Simulation summary

Formula	Symmetry	Case	Functional	PBEsol-BTE ratio of four-phonon to total scattering for heat-transporting modes at T = 300 K [%]	MFP above which phonons contribute half of κL at 300 K from the Boltzmann transport equation with PBEsol [nm]
rhombohedral Cr2O3	R-3c, No. 167	temperature: 300, grain: 20	DFT-PBEsol	2.4	55.3